Simulation summary

Calculations on chromium ditelluride (Cmcm, No. 63) with PBEsol+DMFT yield a calculated E_gap of 0.00 eV.

Calculations on ScTi (P-6m2) (3 + 3 superlattice) with r²SCAN (remark: doubtful) yield a volume of 20.7 A^3/atom.

With r²SCAN+SOC, we obtain for Y₃Zn₂Si (P4/mmm, No. 123) a volume of 22.3 A^3/atom.

With r²SCAN, we obtain for InBiO4 (Cmmm) (+0.75% biaxial strain in the (001) plane) (remark: without LO-TO splitting) a maximum zone-center phonon frequency (no LO-TO splitting) of 668 1/cm.